Computed values

## chlorine incorporated in place of oxygen in an amorphous oxide of In, Ga and Zn in the atomic ratio 1:4:1, at an O site originally bonded to Ga at 1.88 Å, Ga at 1.89 Å, Ga at 2.00 Å, Fermi level at the conduction band minimum, against ½Cl2 and ½O2
DD-PBE0 results
remark: a learned potential made the glass; not checked against measurements; one site in one model; may include the glass's own relaxation; the ion has left its site, so it's more like an interstitial near a neutral vacancy; includes a lasting rearrangement of the glass
energy of formation for charge state -1: 2.82 eV